Simulation summary

[PET-OMat-S (machine-learned potential)] ordered In0.4Al0.6As0.6Sb0.4 (#44): volume = 28.4 Å³/atom